We ran a collision-limit estimate on ωB97M(2)//PBE0-D3(BJ) on the gas-phase reaction Ga(NHMe)3 → Ga(NHMe)2 + NHMe (remark: not checked against measurements) and found that its log10 of an upper bound on the high-pressure rate constant in s⁻¹ at 200 °C is -19.0, its log10 of an upper bound on the high-pressure rate constant in s⁻¹ at 300 °C is -12.3 and its log10 of an upper bound on the high-pressure rate constant in s⁻¹ at 400 °C is -7.6.